Task: estimate the SOGGA result for TiW2TaC4 (C2/m) (remark: doubtful: it includes the strain energy of another functional's geometry).
Answer: ΔH_f -0.39 eV per atom

Q: What does MS0 give for InPt2 (P6_3/mmc, no. 194) ((0001) biaxial strain, ε = -1%)?
A: The electronic density of states near the Fermi level (within about 0.2 eV) is 0.307 states/eV per atom, the E_strain is 4.932 meV atom⁻¹ and the avg. in-plane stress (+ = tension) is -4.873 GPa.

Q: What does SevenNet-l3i5 (machine-learned potential) give for Mn5HgSe3Te3 (P3m1) (remark: without LO-TO splitting)?
A: The highest Γ-point phonon frequency is 204 cm⁻¹.

Task: estimate the PBEsol+SOC result for Ba2FeCoO6 (Fm-3m).
Answer: electronic density of states near the Fermi level (within about 0.2 eV) 0.465 states/eV per atom, largest local magnetic moment (spin contribution) 2.618 μB and largest single-atom μ_orb (magnitude) 0.109 μB

Q: What does DFT-HSE06 give for In3AlN2As2 (Cm) (remark: doubtful: it includes the strain energy of another functional's geometry)?
A: The ΔH_f is -0.09 eV per atom.

Q: What does DFT-PBEsol give for YUBi2 (P4/mmm)?
A: The electronic density of states near the Fermi level (within about 0.2 eV) is 2.191 states/eV per atom, the mean carrier speed at the Fermi energy is 0.932 10⁵ m/s, the spin polarization near the Fermi level is 89.26 %, the modulus of rigidity (Hill average) is 18.08 GPa, the modulus of elasticity (Hill average) is 49.58 GPa and the C11 is 92.43 GPa.

Q: What does rev-vdW-DF2 give for CuS2C2O6F6 (P-1)?
A: The ΔH_f is -1.37 eV per atom.

Q: What does G0W0+BSE give for Li7TaO6 (R3)?
A: The lowest direct exciton binding energy is 1.908 eV, the lowest dipole-allowed exciton energy is 5.628 eV and the n_BSE(589 nm) is 1.875.